First-principles data

L12 InPt₃ by r²SCAN -> magnetic moment per atom 0.0 μB/atom